the Sr4Ba5 (100) surface (#139) (film thickness 21.5 Å) was studied in vdW-DF-cx, where its work function equals 0.7 eV. Neutral antisite antimony on the tellurium sublattice in Sb4Te2S (#166) (28-atom cell, chemical potentials of the pure elements) was studied in HSE06+D3(BJ) (remark: doubtful: it includes the strain energy of another functional's geometry), where its defect formation energy equals 0.5 eV.